Computed values

HSE06 gives a defect pair of substitutional Fe on the Ga site and substitutional Hf on the Ga site in β-gallium(III) oxide (space group C2/m) (charge +1, spin 5/2, on the Ga site with 6 O at a mean 2.00 Å and the Ga site with 6 O at a mean 2.00 Å, about C1 symmetry, nucleus: Hf with 6 O at 2.01 to 2.15 Å, part of the defect, 3.13 Å from the atom with the most spin) (remark: hardly checked against measurements for such a metal; the isotropic part lacks core polarization) a ¹⁷⁷Hf HFC principal value Aii (lowest in magnitude) of 1.26 MHz, an intermediate-magnitude principal value of the ¹⁷⁷Hf hyperfine tensor of 1.45 MHz and a ¹⁷⁷Hf HFC principal value Aii (greatest in magnitude) of 1.70 MHz.
HSE06 gives a defect pair of substitutional S on the O site and a vacant O site in monoclinic hafnia (charge +1, spin 1/2, on the O site with 3 Hf at a mean 2.08 Å and the O site with 3 Hf at a mean 2.08 Å, about C1 symmetry, nucleus: Hf with 5 O at 2.07 to 2.16 Å and 1 S at 2.37 Å, 3.56 Å from the atom with the most spin) (remark: hardly checked against measurements for such a metal; the orbital term is left out, and may be large; the isotropic part lacks core polarization) a ¹⁷⁷Hf HFC principal value Aii (lowest in magnitude) of 1.73 MHz, an intermediate-magnitude principal value of the ¹⁷⁷Hf hyperfine tensor of 4.62 MHz and a ¹⁷⁷Hf HFC principal value Aii (greatest in magnitude) of 17.9 MHz.
HSE06 gives a defect pair of substitutional Al on the Si site and a vacant O site in zircon-type hafnium silicate (charge 0, spin 1/2, about Cs symmetry, nucleus: Hf with 7 O at 2.05 to 2.24 Å, 3.64 Å from the atom with the most spin) (remark: the isotropic part lacks core polarization) a ¹⁷⁷Hf HFC principal value Aii (lowest in magnitude) of 65.4 MHz, an intermediate-magnitude principal value of the ¹⁷⁷Hf hyperfine tensor of 69.0 MHz and a ¹⁷⁷Hf HFC principal value Aii (greatest in magnitude) of 94.2 MHz.
HSE06 predicts that a defect pair of substitutional Al on the Hf site and substitutional Sc on the Hf site in HZO (space group Pc) (polar orthorhombic phase, Hf and Zr in alternate (001) planes, charge -1, spin 1/2, about C1 symmetry, nucleus: Hf with 7 O at 2.05 to 2.25 Å, 3.65 Å from the atom with the most spin) (remark: this charge is never the stable one; the isotropic part lacks core polarization) has a ¹⁷⁷Hf HFC principal value Aii (lowest in magnitude) of -5.81 MHz, an intermediate-magnitude principal value of the ¹⁷⁷Hf hyperfine tensor of -6.52 MHz and a ¹⁷⁷Hf HFC principal value Aii (greatest in magnitude) of -6.59 MHz.
HSE06 predicts that Hf on La's site next to Y on La's site in hexagonal La2O3 (space group P-3m1) (charge 0, spin 1/2, about C1 symmetry, nucleus: Hf with 6 O at 2.10 to 2.16 Å, part of the defect, 3.78 Å from the atom with the most spin) (remark: the isotropic part lacks core polarization) has a ¹⁷⁷Hf HFC principal value Aii (lowest in magnitude) of 13.8 MHz, an intermediate-magnitude principal value of the ¹⁷⁷Hf hyperfine tensor of 14.0 MHz and a ¹⁷⁷Hf HFC principal value Aii (greatest in magnitude) of 14.7 MHz.